1. ZrB2 in P6/mmm, Ta in solid solution, Δμi ≤ 0 and vacancy E_f ≥ 0 as the only bounds on the rich limits, no limits from other compounds: PBEsol on r2SCAN geometries (remark: the same calculation in r2SCAN missed its lab check; may not be converged with the cell's size; this route is in doubt) equilibrium activation energy Q for diffusion via Zr vacancies in the Zr-rich limit, measured from its lowest-energy site 12.46 eV, activation energy for Zr-vacancy-mediated diffusion at equilibrium under B-rich conditions, referenced to the most stable site 9.22 eV